First-principles data

K3Sb (potassium antimonide) in P63/mmc / DFT-r2SCAN / formation energy: -0.6 eV per atom [measured: formation enthalpy = -188 kJ/mol (hexagonal DO18, 298 K)]
intermetallic MnPdCo2 in P4mm / DFT-PBE / formation energy: 0.0 eV per atom